Compound	Symmetry	System	Method	Surface energy [J m⁻²]
silver scandium chloride AgScCl<sub>4</sub>	#65	(310) face	DFT (r2SCAN)	0.11